formula, symmetry, system, functional, remark, surface energy γ [J/m2]
Ti5In6, Immm, "(001) surface, 13.2 Å film", PET-OMat-S (machine-learned potential), -, 1.16
ScCo2BSi(100) surface, No. 107, 7.2 Å film, PET-OMat-S (machine-learned potential), -, 2.40
In5N2P3(010) surface, No. 8, 7.8 Å film, optB88-vdW, doubtful: it includes the strain energy of another functional's geometry, 0.82
CuBiSF2(110) surface, No. 63, 7.3 Å film, HSE06, -, 0.16
LiMgPtSb(110) surface, No. 216, 6.9 Å film, r²SCAN, -, 0.51
YLuS3(110) surface, No. 63, 3.6 Å film, PET-MAD-S 1.6 (machine-learned potential), -, 0.92
Ca2RhAl(11-20) surface, No. 160, 4.2 Å film, r²SCAN, -, 0.75
LuCuAs2(100) surface, No. 129, 3.8 Å film, HSE06, doubtful: it includes the strain energy of another functional's geometry, 0.99
SrMgGe3(110) surface, No. 63, 8.5 Å film, r²SCAN, -, 0.81
Zr2AgAl2(100) surface, No. 127, 9.9 Å film, GGA-PBEsol, -, 1.97
Ir3PtGa4(110) surface, No. 123, 10.3 Å film, GGA-PBEsol, -, 1.63
RbCeSe2(11-20) surface, No. 166, 4.3 Å film, r²SCAN, doubtful: the cell isn't fully relaxed, 0.50
Au3Sb2(010) surface, No. 72, 5.7 Å film, r²SCAN, -, 0.52
Ru4Ni, Immm, "(010) surface, 3.7 Å film", GGA-PBEsol, -, 3.21
LaN2(110) surface, No. 225, 8.1 Å film, GGA-PBEsol, -, -1.97
Au6Cu3Ga2(100) surface, No. 2, 13.7 Å film, MACE-MPA-0 (machine-learned potential), "doubtful: the cells may differ in a second way, such as a distortion that only some of them made, so their differences needn't come from the stated change", 0.73
CaMnIrGe2(100) surface, No. 119, 8.0 Å film, r²SCAN, -, 1.35
La6AlSb2(10-10) surface, No. 189, 7.3 Å film, r²SCAN, -, 0.85
YPt2GaGe(100) surface, No. 129, 6.2 Å film, r²SCAN, -, 1.32
SrCuMnTe3(010) surface, No. 11, 8.3 Å film, r²SCAN, -, 0.37
Na3Ca2TaO6(001) surface, No. 70, 14.6 Å film, HSE06, -, 1.02
Pd4CuAl3, P4/mmm, "(110) surface, 8.6 Å film", PET-OMAD-S (machine-learned potential), -, 1.30
Ta5Nb2Co6, R-3m, "(10-11) surface, 8.4 Å film", HSE03, doubtful: it includes the strain energy of another functional's geometry, 3.14
chalcopyrite ZnGeN2(110) surface, -, 6.4 Å film, WC, doubtful: it includes the strain energy of another functional's geometry, 1.83